DFT results

Q: What does PBEsol+DMFT give for monoclinic GePdS<sub>2</sub>Se (C2/m, monoclinic) (+0.75% biaxial strain in the (010) plane)?
A: The largest screened d-shell local moment in the paramagnetic phase is 0.000 μ_B and the largest unscreened (instantaneous) d-shell local moment is 0.813 μ_B.